First-principles data

gallium monoarsenide (GaAs) (space group F-43m), As vacancy at the Ga-type core of the Frank partial of vacancy character, Burgers vector b = 1/3⟨111⟩, dislocation line ∥ ⟨110⟩, stacking fault plane (111), most stable core found, defect spacing along the line 16.0 Å by HSE06 on r2SCAN geometries (remark: not checked against measurements; includes the potential of a charged line, which depends on the cell) → Fermi level above the bulk VBM at which the defect at the core changes between charge states +1 and -1 0.23 eV
carborundum (SiC) (space group P63mc), N_i at the 30° C-core Shockley partial in the basal plane, 4H polytype, Burgers vector 1/3⟨1-100⟩, line along ⟨11-20⟩, glide plane (0001), core structure: glide set, with its core atoms paired along the line, one defect per 12.3 Å of line by DFT (r2SCAN) (remark: not checked against measurements) → Fermi level above the bulk VBM at which the defect at the core changes between charge states +1 and -1 1.30 eV, ε(+3/+1) − E_VBM in the bulk 0.36 eV, ε(+1/0) − E_VBM in the bulk 0.58 eV, ε(0/-1) − E_VBM in the bulk 1.67 eV
aluminium nitride (AlN) (space group P63mc), Sn replacing Al at a screw-type threading dislocation with a c-type Burgers vector, b = [0001], u = [0001], lowest-energy core of those found, linear defect density 1/(10.0 Å) by DFT (r2SCAN) (remark: not checked against measurements) → Fermi level above the bulk VBM at which the defect at the core changes between charge states +1 and 0 2.33 eV, Fermi level above the bulk VBM at which the defect at the core changes between charge states 0 and -1 2.40 eV, ε(+1/-1) − E_VBM in the bulk 3.92 eV
gallium monophosphide (GaP) (space group F-43m), Si_P at the Ga core of the 30° Shockley partial dislocation, Burgers vector 1/6⟨112⟩, line along ⟨110⟩, glide plane (111), core structure: glide set, with its core atoms paired along the line, one defect per 15.4 Å of line by DFT (r2SCAN) (remark: not checked against measurements; includes the potential of a charged line, which depends on the cell) → Fermi level above the bulk VBM at which the defect at the core changes between charge states +1 and -1 0.72 eV
Ge (space group Fd-3m), P on Ge's site at the 90° Shockley partial, Burgers vector 1/6⟨112⟩, line along ⟨110⟩, glide plane (111), core structure: glide set, with the single-period reconstruction, one defect per 16.1 Å of line by DFT (r2SCAN) (remark: not checked against measurements) → Fermi level above the bulk VBM at which the defect at the core changes between charge states +1 and -1 0.13 eV
gallium mononitride (GaN) (space group P63mc), zinc on the gallium sublattice at a threading mixed dislocation with b = 1/3⟨11-23⟩, Burgers vector b = 1/3⟨11-23⟩, ξ ∥ [0001], glide plane (1-100), most stable core structure found, defect spacing of 10.4 Å along the dislocation line by DFT (r2SCAN) (remark: not checked against measurements) → Fermi level above the bulk VBM at which the defect at the core changes between charge states 0 and -1 0.93 eV, ε(0/-1) − E_VBM in the bulk 0.17 eV
Si (space group Fd-3m), Cu on Si's site at the Frank partial of interstitial type, Burgers vector 1/3⟨111⟩, line along ⟨110⟩, fault plane (111), core structure: 5/7 ring, with every atom fourfold, one defect per 15.4 Å of line by DFT (r2SCAN) (remark: not checked against measurements) → ε(+1/0) − E_VBM in the bulk 0.09 eV, ε(0/-1) − E_VBM in the bulk 0.30 eV, ε(-1/-2) − E_VBM in the bulk 0.74 eV
carbon (C) (space group Fd-3m), Lomer edge dislocation with an C interstitial, Burgers vector 1/2⟨110⟩, line along ⟨110⟩, glide plane (001), core structure: 5/7 ring, one defect per 10.1 Å of line by HSE06 on r2SCAN geometries (remark: not checked against measurements; the crystal between the cell's cores is strongly sheared) → ε(0/-1) − E_VBM in the bulk 4.22 eV
indium monophosphide (InP) (space group F-43m), Sb_P at the In core of the 90° Shockley partial dislocation, Burgers vector 1/6⟨112⟩, line along ⟨110⟩, glide plane (111), core structure: glide set, with the double-period reconstruction, one defect per 16.7 Å of line by DFT (r2SCAN) (remark: not checked against measurements; includes the potential of a charged line, which depends on the cell) → Fermi level above the bulk VBM at which the defect at the core changes between charge states +2 and 0 0.66 eV